| compound | symmetry | experiment | theory | computed smallest direct gap [eV] |
|---|---|---|---|---|
| cubic ZnO (zinc monoxide) | F4̄3m | band gap = 3.27 eV (zinc blende) | GW (G₀W₀@PBE) | 1.776 |